Ta2Si (space group I4/mcm), Li substituting for Si, 1 in 8 by r2SCAN meta-GGA -> lattice constant a 6.178 Å, lattice constant c 5.020 Å, mean distance from the doped site to its 10 nearest neighbours 2.591 Å, change in volume per atom -0.248 %
tetragonal MnHfAs$_{2}$O$_{8}$ (space group I$\bar{4}$m2) by HSE06 hybrid DFT (remark: not the ground state) -> lattice constant a 6.774 Å, lattice constant c 6.122 Å
monoclinic LaIn$_{2}$BiTe$_{4}$ (space group P2/m), Sn substitutional on Bi, 1 in 4 by r2SCAN meta-GGA -> lattice constant a 7.983 Å, lattice constant b 4.560 Å, lattice constant c 8.193 Å, mean distance from the doped site to its 6 nearest neighbours 3.228 Å, change in volume per atom -1.778 %
beta′-MoO$_{3}$ (space group P2$_{1}$/c), Te substitutional on Mo (site 1 of 2), 1 in 8 by DFT (PBEsol) -> lattice constant a 7.451 Å, lattice constant b 7.437 Å, lattice constant c 10.45 Å, mean distance from the doped site to its 6 nearest neighbours 1.933 Å, change in volume per atom -4.620 %
tetragonal Zr$_{2}$ZnAl (space group I4/mmm), Ga substitutional on Al, 1 in 8 by r2SCAN meta-GGA -> lattice constant a 4.353 Å, lattice constant c 7.922 Å, mean distance from the doped site to its 12 nearest neighbours 2.989 Å, change in volume per atom -0.213 %
Al6PAs5 (space group C222), Ga substituting for Al (next to 3 As and 1 P), 1 in 12 by r2SCAN meta-GGA -> lattice constant a 5.646 Å, lattice constant b 16.91 Å, lattice constant c 5.646 Å, mean distance from the doped site to its 4 nearest neighbours 2.441 Å, change in volume per atom -0.051 %
Sc3AsTe2 (space group C2/c) by r2SCAN meta-GGA -> lattice constant a 7.125 Å, lattice constant b 12.17 Å, lattice constant c 7.013 Å, density 5.400 g/cm³, mean distance to the nearest neighbour 2.780 Å, β of the conventional cell 109.8 °
rhombohedral PdNi$_{3}$GeSi$_{3}$ (space group R3) by r2SCAN meta-GGA -> lattice constant a 6.454 Å, lattice constant c 8.208 Å
monoclinic Sr$_{3}$IrO$_{6}$ (space group P2$_{1}$/c), K substitutional on Sr (8-fold site), 1 in 12 by r2SCAN meta-GGA (remark: not the ground state) -> lattice constant a 5.845 Å, lattice constant b 6.037 Å, lattice constant c 10.15 Å, mean distance from the doped site to its 8 nearest neighbours 2.857 Å, change in volume per atom 0.352 %
trigonal Pd$_{2}$Ge (space group P31m), Sb substitutional on Pd (11-fold site), 1 in 18 by r2SCAN meta-GGA -> lattice constant a 6.767 Å, lattice constant c 3.520 Å, mean distance from the doped site to its 11 nearest neighbours 2.930 Å, change in volume per atom 2.961 %
Nb2Al3 (space group Fdd2), Zn substituting for Al (10-fold site), 1 in 18 by r2SCAN meta-GGA -> lattice constant a 9.185 Å, lattice constant b 13.22 Å, lattice constant c 5.325 Å, mean distance from the doped site to its 10 nearest neighbours 2.737 Å, change in volume per atom -0.259 %
trigonal ordered WS$_{0.25}$Te$_{1.75}$ (space group P3m1) by r²SCAN+rVV10 -> lattice constant a 3.487 Å, lattice constant c 28.02 Å
rhombohedral TiPd$_{4}$Al$_{3}$ (space group R$\bar{3}$m), Zn substitutional on Al (site 1 of 2), 1 in 12 by r2SCAN meta-GGA -> lattice constant a 4.362 Å, lattice constant c 21.25 Å, mean distance from the doped site to its 8 nearest neighbours 2.708 Å, change in volume per atom -0.095 %
infinite-layer SrCuO2 (space group P4/mmm), N substituting for O, 1 in 16 by r2SCAN meta-GGA -> lattice constant a 3.902 Å, lattice constant c 3.472 Å, mean distance from the doped site to its 2 nearest neighbours 1.887 Å, change in volume per atom 0.468 %
ZrAuCu4 (space group F-43m) by r2SCAN meta-GGA -> lattice constant a 6.920 Å
monoclinic NiBF$_{5}$ (space group C2/c), O substitutional on F (site 1 of 3), 1 in 20 by r2SCAN meta-GGA (remark: not the ground state) -> lattice constant a 7.316 Å, lattice constant b 7.106 Å, lattice constant c 7.090 Å, mean distance from the doped site to its 2 nearest neighbours 1.811 Å, change in volume per atom -0.014 %
orthorhombic Si$_{2}$CN$_{4}$ (space group Aea2), Ni substitutional on Si, 12.5% Ni by r2SCAN meta-GGA -> lattice constant a 5.523 Å, lattice constant b 13.86 Å, lattice constant c 4.901 Å, mean distance from the doped site to its 4 nearest neighbours 1.862 Å, change in volume per atom 1.051 %
TiMoC (space group R3m), Nb substituting for Mo (site 2 of 2), 1 in 8 by r2SCAN meta-GGA -> lattice constant a 5.981 Å, lattice constant c 14.84 Å, mean distance from the doped site to its 3 nearest neighbours 2.166 Å, change in volume per atom 1.002 %
tetragonal BeZnS$_{2}$ (space group I$\bar{4}$2d), Cu substitutional on Zn, 1 in 8 by r2SCAN meta-GGA -> lattice constant a 5.138 Å, lattice constant c 10.13 Å, mean distance from the doped site to its 4 nearest neighbours 2.295 Å, change in volume per atom -0.599 %
tetragonal GdRu$_{2}$Si$_{2}$ (space group I4/mmm), Ga substitutional on Si, 25% Ga by DFT (PBEsol) -> lattice constant a 4.183 Å, lattice constant c 9.563 Å, mean distance from the doped site to its 5 nearest neighbours 2.470 Å, change in volume per atom 1.887 %
tetragonal Zn$_{3}$P$_{2}$, Ag substitutional on Zn (site 3 of 3), 1 in 24 by r2SCAN meta-GGA -> lattice constant a 8.024 Å, lattice constant c 11.39 Å, mean distance from the doped site to its 3 nearest neighbours 2.488 Å, change in volume per atom 0.284 %
tetragonal Pt$_{2}$CuZn (space group P4/mmm), Al substitutional on Zn, 1 in 8 by r2SCAN meta-GGA -> lattice constant a 3.963 Å, lattice constant c 3.513 Å, mean distance from the doped site to its 12 nearest neighbours 2.691 Å, change in volume per atom -0.002 %
tetragonal La$_{2}$Cu$_{4}$As$_{3}$ (space group I$\bar{4}$m2) by r2SCAN meta-GGA -> lattice constant a 4.148 Å, lattice constant c 20.36 Å, density 7.178 g/cm³, mean distance to the nearest neighbour 2.581 Å, mean distance from As to its 4 nearest neighbours 2.487 Å
rock salt InAs, Ta substitutional on In, 1 in 16 by r2SCAN meta-GGA -> lattice constant a 5.678 Å, mean distance from the doped site to its 6 nearest neighbours 2.665 Å, change in volume per atom -0.301 %